First-principles data

BaGeO$_3$ (space group P2$_1$2$_1$2$_1$), gap: G0W0; the Bethe-Salpeter equation (on r2SCAN's bands); BSE-calculated electron–hole binding energy of the lowest-lying spin-singlet exciton 0.595 eV; energy of the first bright exciton relative to the lowest singlet exciton 1 meV; energy difference ΔE between the first non-dark singlet state and the lowest singlet state 1 meV; total oscillator strength density of the lowest-lying bright exciton 0.25 per nm³; polarization-maximized oscillator strength of the lowest bright excitonic transition 0.7 per nm³
Cs$_2$AgRhF$_6$ (space group Fm$\bar{3}$m); the Bethe-Salpeter equation (on r2SCAN's bands); BSE-calculated electron–hole binding energy of the lowest-lying spin-singlet exciton 2.676 eV; energy of the lowest singlet exciton relative to the lowest triplet 565.5 meV
PSI (space group P2$_1$/c); the Bethe-Salpeter equation (on r2SCAN's bands); BSE-calculated electron–hole binding energy of the lowest-lying spin-singlet exciton 0.282 eV; energy of the first bright exciton relative to the lowest singlet exciton 74 meV; energy of the lowest singlet exciton relative to the lowest triplet 189.8 meV
RbKO (space group P4/nmm); the Bethe-Salpeter equation (on r2SCAN's bands); BSE-calculated electron–hole binding energy of the lowest-lying spin-singlet exciton 0.558 eV; energy of the first bright exciton relative to the lowest singlet exciton 305 meV; total oscillator strength density of the lowest-lying bright exciton 1.56 per nm³; polarization-maximized oscillator strength of the lowest bright excitonic transition 2.3 per nm³
SnBrCl (space group Pnma); the Bethe-Salpeter equation (on r2SCAN's bands); BSE-calculated electron–hole binding energy of the lowest-lying spin-singlet exciton 0.438 eV; energy of the first bright exciton relative to the lowest singlet exciton 48 meV; total oscillator strength density of the lowest-lying bright exciton 1.33 per nm³; polarization-maximized oscillator strength of the lowest bright excitonic transition 4.0 per nm³; energy of the lowest singlet exciton relative to the lowest triplet 316.7 meV
CuCs2HCl6 (space group P42/mnm, No. 136); the Bethe-Salpeter equation (on r2SCAN's bands); BSE-calculated electron–hole binding energy of the lowest-lying spin-singlet exciton 1.469 eV; energy of the first bright exciton relative to the lowest singlet exciton 772 meV; energy difference ΔE between the first non-dark singlet state and the lowest singlet state 772 meV; total oscillator strength density of the lowest-lying bright exciton 0.17 per nm³; polarization-maximized oscillator strength of the lowest bright excitonic transition 0.3 per nm³; energy of the lowest singlet exciton relative to the lowest triplet 261.2 meV
K$_2$TiGeSe$_4$ (space group Fddd); the Bethe-Salpeter equation (on r2SCAN's bands); BSE-calculated electron–hole binding energy of the lowest-lying spin-singlet exciton 0.739 eV; energy of the first bright exciton relative to the lowest singlet exciton 0.000 meV; energy difference ΔE between the first non-dark singlet state and the lowest singlet state 0.000 meV; total oscillator strength density of the lowest-lying bright exciton 0.17 per nm³; polarization-maximized oscillator strength of the lowest bright excitonic transition 0.5 per nm³; energy of the lowest singlet exciton relative to the lowest triplet 153.0 meV
Cs$_3$P$_7$ (space group P4$_1$), gap: HSE06; the Bethe-Salpeter equation (on r2SCAN's bands); BSE-calculated electron–hole binding energy of the lowest-lying spin-singlet exciton 1.108 eV; energy difference ΔE between the first non-dark singlet state and the lowest singlet state 336 meV; energy of the lowest singlet exciton relative to the lowest triplet 232.4 meV
Na3VO3S (space group R3c), gap: G0W0; the Bethe-Salpeter equation (on r2SCAN's bands); BSE-calculated electron–hole binding energy of the lowest-lying spin-singlet exciton 2.234 eV; splitting between the lowest singlet exciton and the first bright exciton 385 meV; total oscillator strength density of the lowest-lying bright exciton 1.07 per nm³; polarization-maximized oscillator strength of the lowest bright excitonic transition 3.2 per nm³; energy of the lowest singlet exciton relative to the lowest triplet 298.3 meV
ordered Rb$_{0.5}$Li$_{0.5}$Cl (space group Cmcm), gap: G0W0; the Bethe-Salpeter equation (on r2SCAN's bands); BSE-calculated electron–hole binding energy of the lowest-lying spin-singlet exciton 1.090 eV; energy of the first bright exciton relative to the lowest singlet exciton 0.000 meV; total oscillator strength density of the lowest-lying bright exciton 2.42 per nm³; energy of the lowest singlet exciton relative to the lowest triplet 189.4 meV
K$_8$(BO$_3$)$_2$(O$_2$) (space group C2/m); the Bethe-Salpeter equation (on r2SCAN's bands); BSE-calculated electron–hole binding energy of the lowest-lying spin-singlet exciton 2.214 eV; energy difference ΔE between the first non-dark singlet state and the lowest singlet state 0.000 meV; energy of the lowest singlet exciton relative to the lowest triplet 846.4 meV
hexagonal K$_2$GeF$_6$ (space group P6$_3$mc), gap: G0W0; the Bethe-Salpeter equation (on r2SCAN's bands); BSE-calculated electron–hole binding energy of the lowest-lying spin-singlet exciton 2.660 eV; energy of the first bright exciton relative to the lowest singlet exciton 786 meV; energy difference ΔE between the first non-dark singlet state and the lowest singlet state 786 meV; total oscillator strength density of the lowest-lying bright exciton 1.66 per nm³; polarization-maximized oscillator strength of the lowest bright excitonic transition 5.0 per nm³; energy of the lowest singlet exciton relative to the lowest triplet 306.7 meV